α-cristobalite SiO2(101) slab with single (Q3) silanols at a coverage of 4.9 nm⁻², C atom (in C4H10GaO3; bonded to 2 H, C and Ga) of the adsorbed product of the step O-GaEt2* + O3 → O-GaEt(OOOEt)* (earlier: GaEt3 binds at O-H and loses Et as C2H6), coverage 0.61 per nm²
functional: HSE06 ΔSCF on r²SCAN+rVV10 geometries
remark: not checked against measurements; the product may have lower forms
C 1s core-level shift vs. C bonded to 2 H, C and Ga in gas-phase GaEt3: 0.35 eV

amino-functionalized (001) facet of monoclinic-phase HfO2, carrying 3.8 NH2 bridges and 3.8 OH bridges per nm², C atom (in C6H18HfN3; bonded to 3 H and N; one of 6 alike) of the adsorbed product of the step N-H* + Hf(NMe2)4 → N-Hf(NMe2)3* + HNMe2, coverage 0.95 per nm²
functional: r²SCAN ΔSCF on r²SCAN+rVV10 geometries
remark: not checked against measurements; the surface is metastable, as it has a lower form; the product may have lower forms
carbon 1s core-electron binding-energy shift relative to C bonded to 3 H and N in gaseous Hf(NMe2)4, averaged over 8 such atoms: -1.16 eV
C 1s ΔE_i, initial-state part, relative to C bonded to 3 H and N in gaseous Hf(NMe2)4, averaged over 8 such atoms: -0.01 eV
final-state (screening) contribution to the C 1s core-level shift relative to C bonded to 3 H and N in gaseous Hf(NMe2)4, a mean over 8 such atoms: -1.15 eV